Calculated properties

SCAN+rVV10 predicts that monoclinic Al6In2AsPSb6 (space group Cm) (remark: doubtful: it includes the strain energy of another functional's geometry) has a mixing enthalpy with respect to Pm InAl3AsSb3 and Pm InAl3PSb3 of 0.124 meV atom⁻¹.